Simulation summary

When vacant O site near the boundary between non-crystalline HfO₂ and non-crystalline In₃GaZn₂O₈ (d = 2.0 Å from interface 1 into a-HfO₂, first shell 2 Hf / 1 Zn) is calculated with HISS (remark: one site in one model; shallow levels aren't counted; a lower structure may be missing), the charge state stable throughout the band gap of amorphous In₃GaZn₂O₈ is 2 e.
We ran HISS on H interstitial near the amorphous Al₂O₃/amorphous In₃GaZn₂O₈ interface (within amorphous In₃GaZn₂O₈, 6.8 Å off interface 2, attached to 1 O in charge state q = +1, to 1 In and 1 Zn in charge state q = -1) (remark: one site in one model; shallow levels aren't counted) and found that its charge state stable throughout the band gap of amorphous In₃GaZn₂O₈ is 1 e.